tetragonal AlNaTe2 [No. 140], (110) facet by r2SCAN+rVV10 (remark: may be polar) -> specific surface energy 0.79 J/m^2
hexagonal Al3BaCu2 [No. 191], (21-30) facet by r2SCAN+rVV10 -> specific surface energy 1.10 J/m^2
trigonal CdHfNTi [No. 164], (0001) facet by r2SCAN+rVV10 -> specific surface energy 1.80 J/m^2
Hf5Sn2 [P-3m1], (11-22) surface by DFT-r2SCAN -> specific surface energy 1.68 J/m^2
chalcopyrite GeSb2Zn, (101) facet by DFT-r2SCAN (remark: may be polar) -> specific surface energy 0.64 J/m^2
triclinic AsCuO4Pb [No. 2], (010) facet by r2SCAN+rVV10 -> specific surface energy 0.45 J/m^2
Sr2PdSn6 [Cmce], (223) surface by DFT-r2SCAN -> specific surface energy 0.67 J/m^2
tetragonal ordered Hg0.4Cd0.4Zn0.2Se [No. 119], (116) facet by DFT-r2SCAN -> specific surface energy 0.32 J/m^2
tetragonal Ba3O2 [No. 109], (310) facet by DFT-r2SCAN (remark: perhaps lowered by a distortion) -> specific surface energy 0.27 J/m^2
rhombohedral CoLa2NiO6 [No. 148], (10-14) facet by DFT-r2SCAN -> specific surface energy 1.27 J/m^2
tetragonal BeHg3Te4 [No. 121], (101) facet by r2SCAN+rVV10 -> specific surface energy 0.38 J/m^2
tetragonal FeMoTa4 [No. 123], (111) facet by DFT-r2SCAN -> specific surface energy 2.96 J/m^2